{"formula": "GaN (wurtzite), Ca content 12.5% and Ge content 12.5% of cation sites", "case": "fully relaxed, single Ga36Ca6Ge6N48 SQS", "xc": "r²SCAN+rVV10", "volume/cation [Å^3]": 23.92, "c/a ratio": 1.615, "average internal parameter u": 0.3791}
{"formula": "Zr4Al3 intermetallic", "sg": "P6/mmm", "case": "O at a vacancy of Al near Al on Zr's site, one Zr(2d) atom replaced", "xc": "DFT-r2SCAN", "remark": "not checked against measurements", "formation energy relative to that of interstitial O next to a vacancy of Zr, vacancy on the 2d Zr site [eV]": -0.40}